Calculated properties

We ran GGA-PBEsol on the band of the O-H stretch of OH bonded to Si (one mode per cell) at the reacting site before the step O-SiMe3* + Si2Cl6 → O-Si(SiCl3)Cl2* + SiMe3Cl (earlier: SiMe3(NMe2) binds at O-H and loses NMe2 as HNMe2; SiCl3 = trichlorosilyl) on α-cristobalite SiO₂(101) surface with 4.9 single silanol groups per nm² (1.6 nm² surface cell) and found that its mean bond distance of the stretching bonds is 0.975 Å.